compound & symmetry & system & method & calculated energy band gap [eV] \\
\hline
monoclinic SnSi$_{7}$ & No. 8 & -1.6% biaxial strain parallel to (001) & DFT-HSE06 & 0.6 \\